Compound  Case  Functional  Remark  IP [eV]
Hf₃S₄Se₂  sheet, -0.75% biaxial strain in its plane  PBEsol  -  5.90
WMoS₄  sheet, -1% uniaxial strain along a shortest lattice vector  revPBE  -  5.74
GeTe  sheet  revPBE  -  4.16
Bi2Te3  sheet  r²SCAN  -  5.63
WMoO6  sheet  r²SCAN  doubtful  9.07
Ga₂TeSe  sheet, +3% uniaxial strain along a shortest lattice vector  PBE  doubtful  5.63
PbO  sheet  PBE  -  4.09
WSeTe  sheet, +2.4% biaxial strain in its plane  r²SCAN  doubtful  5.49